Calculated properties

amorphous indium gallium oxide (1:2 In:Ga) with one O replaced by Cl, mean over sites
functional: HSE06 (relaxed in HSE06)
remark: a learned potential made the glass; not checked against measurements; some of its traps are shallow in r2SCAN, and may ionise in a larger cell
(+/−) level's depth below the conduction band minimum: -0.53 eV

amorphous gallium zinc oxide (2:1 Ga:Zn) with one O replaced by N, at an O site originally bonded to Ga at 1.84 Å, Ga at 1.88 Å, Zn at 1.96 Å
functional: DD-PBE0
remark: a learned potential made the glass; not checked against measurements, and a related check on crystals missed; one site in one model
(+/−) level's depth below the conduction band minimum: 2.19 eV
(+/−) level relative to the valence band maximum: 2.04 eV

V_O in a-Ga-Zn-O (Ga:Zn = 1:5), 150-atom sample no. 5
functional: r2SCAN
remark: a learned potential made the glass; not checked against measurements; the RPA puts such levels lower in energy
defect level +2/0 below E$_{C}$ (positive = below the CBM), with each charge state at its minimum-energy site: -0.15 eV

O-site vacancy in amorphous quaternary In–Ga–Zn–O, In:Ga:Zn = 1:1:4, mean over samples
functional: HSE06 (relaxed in HSE06)
remark: a learned potential made the glass; not checked against measurements; the RPA puts such levels lower in energy
defect level +2/0 below E$_{C}$ (positive = below the CBM), with each charge state at its minimum-energy site: -0.12 eV

oxygen vacancy occupied by two hydrogen atoms in low-density amorphous InGaZnO$_{4}$ (5.53 g/cm³), mean over sites
functional: DD-PBE0
remark: a learned potential made the glass; not checked against measurements
(2+/0) level's depth below the conduction band minimum: 0.14 eV
trap depth below E$_{C}$ of the (+2/0) level, after any downhill migration hop in each charge state: 0.14 eV

Cl on O's site in amorphous Ga2O3, at an O site originally bonded to Ga at 1.90 Å, Ga at 1.90 Å, Ga at 1.98 Å
functional: HSE06 (relaxed in HSE06)
remark: a learned potential made the glass; not checked against measurements; one site in one model
(+/−) level's depth below the conduction band minimum: -0.20 eV

amorphous indium gallium oxide (3:1 In:Ga) with one O replaced by F, mean over 3 sites with 1 In + 2 Ga around the replaced O
functional: HSE06
remark: a learned potential made the glass; not checked against measurements; some sites trap no further electrons; some of its traps are shallow in r2SCAN, and may ionise in a larger cell
(+/−) level's depth below the conduction band minimum: -1.25 eV

N_O in amorphous In-Ga-Zn-O (In:Ga:Zn = 3:1:1), at an O site originally bonded to Ga at 1.87 Å, In at 2.18 Å, In at 2.25 Å, In at 2.30 Å
functional: r2SCAN
remark: a learned potential made the glass; not checked against measurements, and a related check on crystals missed; a single hole may be bound too weakly; one site in one model
(+/0) level's depth below the conduction band minimum: 0.95 eV
(0/−) level's depth below the conduction band minimum: 0.70 eV
(+/0) level relative to the valence band maximum: 0.19 eV
(0/−) level relative to the valence band maximum: 0.44 eV